First-principles data

crystal  symmetry  experimental value  theory  result
Ta₃WSe₂  P4mm  -  r2SCAN  density 12.75 g/cm³; energy above competing phases 97 meV/atom; cohesive energy 6.59 eV/atom; states at Fermi level 0.90 per eV per atom
trigonal BaSi₂  -  density = 4.26 g/cm³ (high-pressure form, EuGe2 type)  r2SCAN  density 4.20 g/cm³; energy above competing phases 31 meV/atom; cohesive energy 4.22 eV/atom; states at Fermi level 0.28 per eV per atom
MoO₃  Pmc2₁  MoO3 (Pnma): density = 4.69 g/cm³ (298 K)  r²SCAN+U  density 4.40 g/cm³; energy above competing phases 7 meV/atom
GaGeSe  P6₃mc  -  r²SCAN+rVV10  density 5.09 g/cm³; energy above competing phases 8 meV/atom; cohesive energy 3.71 eV/atom
K₂CoO₃  Cmcm  -  r²SCAN+U  density 2.85 g/cm³; energy above competing phases 31 meV/atom
CrMo₇Te₁₆  P6̄m2  -  r²SCAN+rVV10  density 7.43 g/cm³; energy above competing phases 39 meV/atom; cohesive energy 3.85 eV/atom
CrSnRuO₆  P4₂nm  -  r²SCAN+U  density 6.22 g/cm³; energy above competing phases 39 meV/atom
Na3Ag4Fe2Cr3O16  Cm  -  r²SCAN+U  density 4.87 g/cm³